formula	symmetry	system	method	work function [eV]
MnCoS₂	P-4m2, tetragonal	isolated sheet, 3-layer	LDA	5.10